First-principles data

We ran r2SCAN on Mo(Zr) Σ3 (112)/[1-10] symmetric tilt grain boundary, bcc Mo host with Zr at the boundary (one solute atom per 0.73 nm²) (remark: not checked against measurements) and found that its E_seg^FS (substitutional site in bulk Mo → most stable site on either fracture surface, negative = bound) is -1.02 eV.